Simulation summary

gaseous MnBr2, name: manganese dibromide
functional: binary-encounter-Bethe (BEB) theory on Hartree-Fock orbitals with an ωB97M-V threshold
remark: not checked against measurements; its ionization threshold is unsure; Hartree-Fock's electronic state may differ from DFT's
Maxwellian EII rate coefficient at kT_e = 2 eV: 3.5e-16 m³/s
Maxwellian EII rate coefficient at kT_e = 3 eV: 3e-15 m³/s
Maxwellian EII rate coefficient at kT_e = 5 eV: 1.9e-14 m³/s
Maxwellian EII rate coefficient at kT_e = 10 eV: 9e-14 m³/s

the reaction RhF5* + AlH3F* → RhHF5* + AlH2F* on Al/Rh-terminated RhAl(110)
functional: harmonic transition-state theory on rev-vdW-DF2
remark: this method missed its lab check on barriers; the surface itself rearranges; only an estimate, as no saddle converged; further bonds break past the saddle
300 °C reverse rate constant per site at unit coverages, log10(k/s⁻¹): 12.1

1T-HfS2 in P-3m1, interstitial Cl
functional: r2SCAN+rVV10
Q_Bader(Cl), q = -1: -0.61 e

bare monoclinic WO3(001), ordered monolayer of the amine C4H11N (R-NH2 → RNH2*, R = butyl), 3.69 molecules per nm², 2 per cell
functional: rev-vdW-DF2
remark: this kind of calculation missed its lab check
monolayer thickness (top atom of the uncoated surface to top atom of the molecules, excluding H): 4.1 Å

process e⁻ + BH₂(SiH₃) → BH₂ + SiH₃⁻ (dissociative attachment, gas phase)
functional: PBE0-D3(BJ)//ωB97X-D3(BJ)
remark: not checked against measurements
reaction threshold energy from thermochemistry at 0 K: 2.24 eV

bare W(110), reaction Hf(NMe2)4 → C8H23HfN4* + H* (by C-H scission; Hf(NMe2)4 = tetrakis(dimethylamido)hafnium) at a full inhibitor layer of 1,2-ethanedithiol (bound by ethanedithiol → C2H4* + 2 S* + H2; 2.0 per nm²), less one molecule per cell,, 1.48 nm² cell
functional: r2SCAN+rVV10
remark: not checked against measurements
transition-state level, with the zero of energy at the separated reactants: -1.20 eV
surface reaction barrier starting from the adsorbed state: 0.23 eV
change in transition-state energy due to the inhibitor (inhibited − uninhibited, most favorable site on each): 2.42 eV
final-state energy with products adsorbed, relative to reactants at infinite separation: -1.64 eV

aqueous species Al(C₅H₈NO₄)(OH)(H₂O)₄⁺, octahedral, singlet, ligand bound by 1 carboxyl O, protonated at amine N; ligand, in any protonation state: L-glutamate
functional: B3LYP-D4/C-PCM with no outer waters
bond length r(O-H) at the H bearing the most positive charge: 0.972 Å
vibrational ZPE: 680.6 kJ mol⁻¹
aluminum coordination number (CN): 6

SiGe (F-43m) with Ga on 1.56% of the Ge sites (3.7×10²⁰ cm⁻³), ordered alloy, periodic array of neutral dopants, at the undoped r2SCAN lattice, no spin-orbit coupling
functional: TASK on r2SCAN geometries
remark: not checked against measurements
ΔE_VBM (doped minus undoped, host cores aligned): 0.070 eV
remaining spectral weight at the top of the valence band: 97 %
projection of the VBM state onto Ga: 2.4 %
ΔE_C on doping (host-core aligned): 0.030 eV
remaining spectral weight at the bottom of the conduction band: 99 %
fraction of the conduction band edge state on gallium: 0.5 %

amorphous InGaZnO4, Ga atom (bonded to 4 O; to 6 O without the defect; 2.38 Å from the defect) at an O vacancy (charge +2; the missing O was bonded to 2 In and 1 Ga; nearest metals Ga at 2.4 Å, In at 2.5 Å, In at 2.5 Å, Ga at 3.0 Å and Zn at 3.1 Å)
functional: r2SCAN
remark: such values missed their lab check; a learned potential made the glass
⁷¹Ga quadrupolar coupling constant C_Q: -21.1 MHz
quadrupolar asymmetry: 0.48

gas-phase reaction Ta(CH3)3Cl2 → Ta(CH3)3Cl + Cl
functional: a collision-limit estimate on r2SCAN-D4//PBE0-D3(BJ) with Lindemann falloff
remark: not checked against measurements
log k upper limit (base 10, k in s⁻¹) at 300 °C and 100 Pa N₂: -20.9

sixth transition state in the aqueous cleavage of the Si-N bond of Si(NH2)3-NHSi(CH3)3 (a cluster model of SiCN) by acid hydrolysis with H3O⁺, 3 further explicit waters, etchant at 1 mol/L, associative path; at this point: Si-N breaks
functional: ωB97M-V/SMD//B3LYP-D4
remark: the vibrations don't confirm a saddle
Wiberg index of the scissile Si–N bond to the leaving group: 0.04
q_IAO(central Si): 1.82 e
leaving N atom charge (IAO): -1.01 e

amorphous MoO3 with 4.1 OH per nm² (a model of molybdenum's native oxide), reaction O-[C3H9Si]* + MoO2Cl2 → O-MoOCl2(O[C3H9Si])* at a full inhibitor layer of (dimethylamino)trimethylsilane (bound by SiMe3(NMe2) + H* → SiC3H9* + C2H7N; 2.7 per nm²), 1.46 nm² cell
functional: r2SCAN+rVV10
remark: not checked against measurements; one patch of a glass that a learned potential made
final-state energy with products adsorbed, relative to reactants at infinite separation: -0.38 eV

beryllium oxide BeO in P6₃mc, hexagonal, (0001) lamella of four cubic-stacked layers, two-interface total
functional: PBEsol on r2SCAN geometries
remark: not checked against measurements
fault energy per unit area: 144 mJ/m²

thermal ALD of RuSi on Ru/Si-terminated CsCl-type RuSi(110) from Ru(acac)3, then Si2H6, doses: 10 Pa for 2 s then 100 Pa for 10 s, with 5 s purges, acac: acetylacetonate
functional: a mean-field microkinetic model on r2SCAN+rVV10//rev-vdW-DF2 (worse than guessing on published processes)
remark: this model missed its lab check; the model has no sink for the precursor's carbon, so any that stays limits growth; saturation is unsure, as dense layers rebuild the surface; no growth of RuSi, with solid SiO2 favoured; that may be false, as this functional puts deposition too far uphill
net Ru deposition per ALD cycle at 400 °C: 0.00 atoms/nm²
net Si deposition per ALD cycle at 400 °C: 0.00 atoms/nm²

one Pd atom on free-standing monolayer 1H-MoSe2 with a vacancy of one Mo and all its six Se neighbours
functional: r2SCAN+rVV10
remark: not checked against measurements; the empty opening is metastable; leaving the opening costs more
through-plane migration barrier across the sheet from the landing site: 0.76 eV

Y₃Pd₄ intermetallic in R3̄, rhombohedral, r2SCAN-relaxed structure
functional: r2SCAN with spin–orbit coupling
ballistic-limit conductance per cross-sectional area, current crossing the (0001) plane: 0.316 ×10¹⁵ S/m²
ballistic-limit conductance per cross-sectional area, current crossing the (101̄0) plane: 0.281 ×10¹⁵ S/m²
ballistic-limit conductance per cross-sectional area, current crossing the (112̄0) plane: 0.282 ×10¹⁵ S/m²
ballistic-limit conductance per cross-sectional area, current crossing the (101̄1) plane: 0.306 ×10¹⁵ S/m²

Ga₂O₃ with an amorphous structure, O atom (bonded to 3 Ga at 1.85 to 1.99 Å), defect-free, melt-quenched sample 4
functional: LAK on r2SCAN geometries
remark: such values missed their lab check; a learned potential made the glass
NQCC C_Q for ¹⁷O: 5.18 MHz

polar Pca2₁ ZrO₂ containing Mg on 3.12% of cation sites together with compensating O-site vacancies on 1.56% of O sites, coherent with the (111) plane of the polar phase at 0% biaxial strain, in its own most stable orientation, one SQS supercell (Zr₃₁MgO₆₃)
functional: HSE06 on r2SCAN+rVV10 geometries
remark: not checked against measurements
calculated bandgap energy (counting any defect levels): 5.14 eV

tetragonal (P42/nmc) Hf0.5Zr0.5O2 with Ga on 12.5% of the cation sites and compensating vacancies on 3.12% of the O sites, stress-free, one quasi-random Hf14Zr14Ga4O62 cell
functional: PBEsol
remark: not checked against measurements; the tetragonal cell is distorted, and is tetragonal only on average
pseudocubic lattice parameter, shortest axis: 5.041 Å
intermediate pseudocubic lattice constant: 5.068 Å
long-axis lattice parameter of the pseudocubic cell: 5.135 Å

Si dangling bond back-bonded to three O atoms near the SiO₂/Si(001) interface, within non-crystalline SiO₂, 3.1 Å from interface no. 1
functional: TASK
remark: one site in one model; shallow levels aren't counted
stable charge state throughout the Si band gap: 0.00 e

an extra Ni atom in amorphous Al2O3, charge 0, mean over cells' lowest sites
functional: r2SCAN
remark: a learned potential made the glass
Ni Bader charge: -0.03 e
total magnetic moment: 0 μB

4H-SiC(112̄0) with H on all other sites, reaction CH3* → CH2* + H* (decomposition of an adsorbed fragment; the group's H moves to a surface C atom that is bonded to its site) at two bonded surface atoms (Si-CH3 and bare C), 1.07 nm² simulation cell
functional: transition-state theory on ωB97M-V//r2SCAN+rVV10 with a CCSD(T) cluster correction
remark: r2SCAN+rVV10 missed its lab check on barriers
log10 of the rate constant in s⁻¹ at 1100 °C: 6.3
log10 of the rate constant in s⁻¹ at 1350 °C: 7.4
log10 of the rate constant in s⁻¹ at 1600 °C: 8.1

hcp Ru in P63/mmc, Mn on Ru's site next to a vacancy of Ru, in the lowest form on its migration path
functional: PBEsol
remark: a rival form or path lies close; this method missed its lab check
relaxation volume: -5.9 Å3

gas-phase dissociative ionization e⁻ + GaMe3(NHMe2) → GaMe3 + HNMe2⁺ + 2 e⁻
functional: ωB97M-V//ωB97X-D3(BJ)
remark: not checked against measurements
reaction threshold energy from thermochemistry at 0 K: 9.05 eV